Simulation summary

## tetragonal lanthanum yttrium antimonide La$_2$YSb$_2$ in P4/mbm
vdW-DF-cx results
remark: doubtful: it includes the strain energy of another functional's geometry
heat of formation: -1.05 eV per atom

## orthorhombic Hf$_3$Pd$_2$NiGaAl$_2$ in Amm2, (010) surface plane, 18.2 Å thick film
DFT-r2SCAN results
mean NN distance: 2.606 Å
film thickness t from the outermost nuclear positions: 16.69 Å
minimum interatomic distance: 2.452 Å

## triclinic Rb$_2$Sb$_2$SSe$_3$ in P1, Cl at the Se position (site 2 of 3), 1 of 12 replaced
r²SCAN+D3(BJ) results
remark: doubtful: it includes the strain energy of another functional's geometry
substitution energy: -0.77 eV

## rhombohedral Po$_3$Bi$_2$ in R$\bar{3}$m, two-dimensional (2D) nanosheet, N = 2 layers
HSE06+D3(BJ) results
electron affinity (EA): 4.50 eV

## tetragonal intermetallic SrInBi$_2$ in P4/mmm, neutral Sr interstitial, 32-atom simulation cell
r²SCAN+SOC results
density of states within about 0.4 eV of the Fermi energy: 0.431 states/eV per atom

## orthorhombic copper mercury tin selenide Cu$_2$HgSnSe$_4$ in Pmn2$_1$, Pb at the Sn position, 1 of 4 replaced
DFT-HSE06 results
theoretical largest energy gap near the Fermi level: 0.209 eV
theoretical highest occupied to lowest unoccupied eigenvalue gap: 0.148 eV
experiment: undoped Cu2HgSnSe4 (stannite, I-42m): band gap = 0.17 eV (300 K, direct)

## rhombohedral Ba$_4$Cd$_4$P$_4$Br$_3$Cl in R3m
PET-MAD-S 1.6+D3(BJ) (machine-learned potential) results
cell volume per atom: 29.6 A^3/atom

## tetragonal intermetallic ScAuAg in P4/nmm, (100) surface plane, 3.5 Å thick film
DFT-PBEsol results
density of states within about 0.2 eV of the Fermi energy: 0.875 states/eV per atom

## orthorhombic intermetallic Nb$_{14}$WRh in Cmmm, neutral interstitial He, 32-atom cell, μ$_i$ = μ$_i$(pure element)
PET-OMat-S (machine-learned potential) results
defect formation enthalpy ΔH$_f$: 2.52 eV

## trigonal intermetallic Ir$_5$Co$_9$ in P3m1, Au at the Ir position (site 3 of 5), 6.67% Au-doped
DFT-r2SCAN results
density of states within about 0.4 eV of the Fermi energy: 0.829 states/eV per atom
spin polarization near E$_F$: -40.77 %
net spin magnetization integrated over the cell: 59.13 μB
largest on-site spin moment: 2.100 μB

## tetragonal potassium titanium tungsten nitride K$_2$TiWN$_4$ in I$\bar{4}$, neutral interstitial Cu, 40-atom simulation cell
r²SCAN+D3(BJ)-ATM results
theoretical largest energy gap near the Fermi level: 2.230 eV
theoretical highest occupied to lowest unoccupied eigenvalue gap: 0.000 eV

## orthorhombic intermetallic La$_5$RuSn$_2$ in Pbam
PET-OMat-S (machine-learned potential) results
lowest ω$_{opt}$(Γ) (< 0 if imaginary): 39.15 1/cm